Formula; Symmetry; Case; Functional; Remark; Result
unmodified rhodium (111); -; ordered monolayer of the alcohol C8H18O (R-OH → RO* + ½ H2, R = octyl); optB88-vdW on rev-vdW-DF2 geometries; this kind of calculation missed its lab check; energetically most favorable coverage on a per-molecule basis (out of 4.02, 4.6 and 5.36) 4.02 molecules/nm²
W2C; P-31m; Sn interstitial; r²SCAN; -; "q_Bader(Sn) 0.37 e; local magnetic moment on Sn 0 Bohr magnetons; relaxation volume 20.0 Å3; shortest tin-carbon distance 2.36 Å; shortest tin-tungsten distance 2.57 Å"
extra Ge atom in organosilicate glass (SiCOH) with CH2 as a quarter of its bridges; -; in charge state 0, mean value across supercells; PBEsol on r2SCAN geometries; "not checked against measurements; the glass is a bond-switching model"; barrier to diffuse 10 Å from its lowest-energy site 2.33 eV
bare, unpassivated (110) In0.5Ga0.5As; -; "surface As atom (bonded to 2 Ga and In, and to Ga of the adsorbate; 0.4 Å below the adsorbate-free surface's top heavy atom) beside reacted GaMe3 (split into C2H6Ga (on As) and CH3 (on Ga)), surface coverage 0.69 nm⁻²"; r2SCAN on r2SCAN+rVV10 geometries; "the alloy is an ordered stand-in; other products may be lower"; "atoms-in-molecules (AIM) charge on As in the ground state -0.79 e; As Bader charge (core-hole state, incl. hole charge) -0.81 e"
H_O (one H on an O site) in amorphous In-Ga-Zn oxide with In:Ga:Zn = 2:1:2; -; -; HSE06; "a learned potential made the glass; not checked against measurements; in r2SCAN it would probably ionise first at some sites"; σ_sites of the minimum single-hop barrier for H moving from a metal to a hydroxyl, q = +1 0.27 eV
4H-SiC; P63mc; Hg substituting for Si, 4H polytype, charge -1, spin 1/2, on the hexagonal site of Si, about C1 symmetry, nucleus: Si with 4 C at 1.85 to 1.90 Å, 5.01 Å from the atom with the most spin; HSE06; -; "Voronoi spin population of the atom 0.013 electrons; net s-electron spin within the atom's projector augmented-wave sphere -0.002 electrons; d contribution to the site's PAW-sphere spin magnetisation 0.009 electrons"
zircon-type HfSiO4; -; F substituting for O next to a vacant O site, charge +3, atom: Hf with 7 O at 2.08 to 2.28 Å and 1 F at 2.20 Å, 2.2 Å from the defect; PBEsol ΔSCF on r2SCAN geometries; "such values missed their lab check, which had only other elements; the frozen core may make Hf's shifts 10 to 20% too large"; Hf 4f core-level binding energy shift from the defect-free crystal 0.89 eV
bare rutile SnO2(110); -; band of the Mo-O stretch of O bonded to Mo and Sn (one mode per cell) at the reacting site after the step MoO2Cl2 → MoO2Cl* + Cl*, 1.3 nm² cell; rev-vdW-DF2; the product may have lower forms; mean internuclear distance r of the bonds taking part in the stretch 1.796 Å
a-InGaZnO4 terminated by OH at an areal density of 6.9 nm⁻²; -; band of the N-H stretch of hydrogen-bonded NH bonded to C and Si (one mode per cell) at the reacting site before the step O-H* + O-SiH2(NHtBu)* → (O)2SiH2* + tBuNH2 (earlier: SiH2(NHtBu)2 binds at O-H and loses NHtBu as tBuNH2), cell area 1.2 nm²; r2SCAN+rVV10; "not checked against measurements; one small patch, and a learned potential made the glass"; surface-normal component of the infrared intensity per cell 82 km/mol
beta-Si3N4; -; Hf substituting for Si next to Mg substituting for Si, total magnetic moment 0 μB for q = 0 and 1 μB for q = -1; HSE06; "one vibration describes it poorly; such values missed their lab check"; "energy of the effective phonon mode at charge 0, 1D configuration coordinate for the 0/-1 transition 86 meV; HR factor, q = -1, starting at the q = 0 geometry 100; energy of the effective phonon mode at charge -1, 1D configuration coordinate for the 0/-1 transition 32 meV; full width at half maximum of the emission band at 0 K for electron capture at charge 0 0.61 eV"
AlEt3 adsorbed on GaN(0001), with NH2 on three in four of the top Ga atoms and NH3 on the rest; -; molecular adsorption, coverage 0.95 nm⁻²; rev-vdW-DF2//r2SCAN+rVV10; "not checked against measurements; the slab has an unscreened polarization field; counts from the monomer, though the vapour can be largely dimers"; adsorption energy, defined as E(adsorbate/surface) − E(surface) − E(free adsorbate) -0.95 eV
reaction Ir(CH2CHCHCH2)Cp(g) + 1/2 CH3CH(CH3)OH(g) → Ir(s) + CpH(g) + CH2CHCHCH2(g) + 1/2 CH3C(CH3)O(g); -; -; ωB97M-V with measured sublimation enthalpies; this method missed its lab check; ΔH_rxn(298 K) 0.05 eV
monoclinic HfO2; P21/c; Ti on Hf's site next to interstitial N, net spin 0 μB at charge +3 and 1 μB at charge +2, in a metastable form at charge +3; HSE06; "the host also self-traps holes; such barriers missed their lab check, and real ones can be far lower"; "classical hole-capture energy barrier from the crossing of the configuration-coordinate curves, initial charge +2 0.00 eV; Marcus hole-capture barrier, q = +2 0.00 eV"
amorphous InGa3Zn2O8 with an amorphous Al2O3 overlayer; -; "Ga atom (bonded to 3 O at 1.86 to 1.98 Å and 1 Zn at 2.39 Å; 1.4 Å from the defect's centre; 0.6 Å into the amorphous InGa3Zn2O8 from the interface) at an O vacancy (charge 0; 0.2 Å into the amorphous InGa3Zn2O8 from the interface) in a stack"; r2SCAN ΔSCF on HSE06 geometries; "atoms' shifts narrowly missed their lab check; one small model of the interface"; Ga 2p chemical shift from the average binding energy in the bulk-like region of the amorphous InGa3Zn2O8 in the absence of the defect -0.71 eV
hydroxylated α-cristobalite SiO2(101) (single silanols, 4.9 OH/nm²); -; "Ru atom (in CHO2Ru; bonded to 2 O, and to 2 O of the surface) of the adsorbed product of the step O-Ru(C5H5)* + HCOOH → O-Ru(O2CH)* + CpH (earlier: RuCp2 binds at O-H and loses Cp as CpH), surface coverage 0.61 nm⁻²"; r2SCAN+rVV10; the product may have lower forms; "min. Ru-O bond distance 2.06 Å; d_max(Ru–O) 2.15 Å; shortest adsorbate–surface Ru–O distance 1.95 Å; max. Ru-O bond length (adsorbate-substrate) 2.17 Å; height z (z = 0 at the top heavy atom of the adsorbate-free surface) 0.4 Å"
bulk LiF; Fm-3m; etch reaction LiF(s) + 2 PEt3(g) → LiF(PEt3)2(g); r2SCAN+rVV10; -; ΔE_overall per atom removed 1.53 eV
additional Cl atom in a-Ta4N5; -; energetically most favourable site in one cell, with tantalum neighbours 2.41, 2.74, 2.81 and 2.99 Å away, ZPVE omitted; RPBE on rescaled r2SCAN geometries; "not checked against measurements; a most stable site has a host atom moved to another place, and a lower one may have been missed; a learned potential made the glass"; dissolution energy per atom from gaseous Cl2 at the most stable site -0.86 eV
hydrogenated amorphous silicon (a-Si:H) containing 10% hydrogen (H12Si108 supercell); -; reaction Si-Si + CH3OH → Si-OCH3 + H-Si of one molecule with one Si-Si bond, at one 2.29 Å bond picked as typical, with the attacked Si bonded to 2 H and 2 Si, and the leaving Si to 4 Si at angles of 101°, 103° and 132° to the bond, at the transition state; r2SCAN+rVV10; "a learned potential made the glass; other bonds change too; the highest of 2 saddles; the attacked bond doesn't fully break; a higher saddle may lie on the way"; "imaginary frequency (rest of the glass fixed) 1050 cm^-1; interatomic distance between the attacked and leaving silicon atoms 2.51 Å; Si(attacked)–O(molecule) distance 2.77 Å; d(O_molecule–H_transferred) 1.45 Å; distance of the transferred hydrogen atom from the leaving silicon atom 1.75 Å"
B4 ZnO; -; Fe substituting for Zn, total magnetic moment 5 μB for q = +1 and 4 μB for q = 0; DD-r2SCAN; "from an extrapolated curve; such values missed their lab check"; "Franck–Condon relaxation energy in charge state 0 after a vertical transition from charge state +1 0.98 eV; HR factor, q = 0, starting at the q = +1 geometry 17"
single Ga adatom on clean TiN(100); -; -; r2SCAN+rVV10; -; "nearest-neighbour distance to N at the preferred adsorption site 2.01 Å; vertical adatom height in the most favourable adsorption site, referenced to the clean surface's outermost atom 1.92 Å; net Bader charge at the lowest-energy adsorption site -0.07 e; magnitude of the Hirshfeld atomic spin population N↑ − N↓ of the adatom at the minimum-energy site 0.00 Bohr magnetons"
InP; F-43m; Be_i at the P-terminated core of the 30° Shockley partial, Burgers vector 1/6⟨112⟩, line along ⟨110⟩, glide plane (111), core structure: glide set, with its core atoms paired along the line, one defect per 16.7 Å of line; r²SCAN; this method missed its lab check in Si; "defect–dislocation binding energy at E_F = E_V + 0.49 eV, positive for attraction 1.67 eV; defect–dislocation binding energy at E_F = E_V + 0.99 eV, positive for attraction 2.67 eV"
N-on-O substitutional defect near the amorphous Al2O3/amorphous InGaZn4O7 heterointerface; -; d = 6.4 Å from interface 1 into a-InGaZn4O7, first shell 1 Ga / 1 In / 2 Zn; HSE06; "one site in one model; a metastable level; a nearby site is lower; a lower state of another sort isn't counted; includes a wider rearrangement of the stack; not converged with the cell's size; this method missed its lab check"; E_t − E_v (+5/+3), a-InGaZn4O7 1.40 eV
Ge–Ge scission by HF in aqueous media (germanium modeled as the GeH2(GeH3)–GeH3 cluster); -; cluster-continuum, 1 added explicit waters, etchant at 1 M, direct pathway without adduct intermediate; ωB97M-V/C-PCM//B3LYP-D4; this method missed its lab check; "free energy of the pre-reaction complex with respect to the isolated reactants at 25 °C 36.8 kJ mol⁻¹; ΔG_TS (relative to separated reactants, Ge-F formation, Ge-Ge cleavage, H transfer, T = 25 °C) 226.5 kJ mol⁻¹; Gibbs free energy of the product complex relative to the separated reactants at 25 °C 39.1 kJ mol⁻¹"
bare C54-phase TiSi2(001); -; Ti atom (bonded to 4 O, and to 2 Si of the surface) of intact adsorbed Ti(OiPr)4, surface coverage 0.64 nm⁻²; PBEsol ΔSCF on r2SCAN+rVV10 geometries; "its lab check passed, but had no case like this; the thin slab distorts; the surface is metastable, as it has a lower form; its calibration, in a metal, may not carry over; less sure for a transition metal in a compound"; BE(Ti 2p3/2) relative to the Fermi edge with single-line experimental calibration 455.23 eV
bare, unpassivated (110) RuAl; -; "C atom (bonded to H, 2 C and Mg; one of 2 alike) of intact adsorbed MgCp2, surface coverage 1.00 nm⁻²"; RPBE ΔSCF on r2SCAN+rVV10 geometries; "not checked against measurements; partly dissociated, with a bond stretched by over 18%; at best metastable, as a reacted form is lower"; core-level C 1s binding-energy shift (relative to C bonded to H, 2 C and Mg in gaseous MgCp2, after adding the adsorbate-free surface's work function) -1.17 eV
polar orthorhombic (Pca21) HfO2 with Y on 6.25% of the cation sites and compensating vacancies on 1.56% of the O sites; -; (001) film, ε_xx = ε_yy = -3%, single SQS cell (Hf30Y2O63), lowest unconstrained switching pathway found, 32 f.u. switched; HSE06 on r2SCAN+rVV10 geometries; "not checked against measurements; the path passes a structure below both polar states"; switching barrier E_b 27.8 meV per formula unit
ordered Hf0.5Zr0.5O2; Pc; Si substituting for Hf next to W substituting for Hf, polar orthorhombic phase, Hf and Zr in alternate (001) planes, charge -1, spin 3/2, about C1 symmetry, nucleus: Zr with 7 O at 2.06 to 2.30 Å, 3.34 Å from the atom with the most spin; HSE06; not checked against measurements; "⁹¹Zr quadrupole coupling constant C_Q 29.5 MHz; EFG asymmetry parameter η 0.61"
reaction Mo((CH3)3CN)2Cl2* → Mo((CH3)3CN)2Cl* + Cl* on Mo(110) precovered with 9.1 NH per nm²; -; surface cell area 1.75 nm²; harmonic transition-state theory on rev-vdW-DF2; "this method missed its lab check on clean surfaces' barriers; the layer rearranges into a higher form than its reference, and a lower one may exist; the layer has a lower arrangement that the search missed; the barrier may be far too high, as the path may not begin at the reactant's lowest pose; no saddle was found on the path; may be too fast, as any rise to the separated fragments isn't counted"; "lg(k_fwd/s⁻¹) at 200 °C 10.5; lg(k_fwd/s⁻¹) at 300 °C 11.1; lg(k_fwd/s⁻¹) at 400 °C 11.6"
bare, unpassivated (110) GaAs; -; "surface As atom (bonded to 2 Ga, and to O of the adsorbate; 1.3 Å above the adsorbate-free surface's top heavy atom) beside intact adsorbed O3, surface coverage 0.74 nm⁻²"; PBEsol ΔSCF on r2SCAN+rVV10 geometries; "its lab check passed, but had no case like this; at best metastable, as a reacted form is lower; a bond of the surface opens"; ΔBE(As 3d5/2) vs. the substrate peak 0.67 eV
InF3(01-12); -; ligand transfer F* + Ga(NMe2)3 → NMe2* + GaF(NMe2)2, which hands NMe2 to a top In atom (originally bonded to 6 F), 1.17 nm² surface cell; r2SCAN+rVV10; the saddle may be that of another motion; "Bader charge of the reacting In atom at the transition state 2.07 e; Bader charge of the reacting F atom at the transition state -0.74 e; Bader charge of the reacting Ga atom at the transition state 1.76 e; Bader charge of the reacting N atom at the transition state -1.15 e"
cubic diamond (C); -; substitutional Si impurity next to the H interstitial, net magnetization 0 μB (q = +1), 1 μB (q = 0), metastable geometry for q = +1; r²SCAN; the pair isn't bound at some charges; "ΔQ (+1/0) 2.51 amu^½ Å; largest atom displacement on changing charge state, +1/0 1.19 Å"
Zn segregated to the coincidence interface between Ru(0001) and Ta-terminated TaN(0001) in the WC structure; -; most energetically favourable site, 1 impurity atom per 1.01 nm², cell matching 16:13, misorientation 13.9°, strain on TaN 2.2%/2.2%; r²SCAN; an idealized interface, with no sites tried inside the TaN; "distance from the Zn solute to the nearest Ru atom 2.50 Å; distance from the Zn solute to the nearest Ta atom 2.55 Å; Bader charge of solute Zn 0.09 e; V_Vor(Zn solute) 14.1 Å3"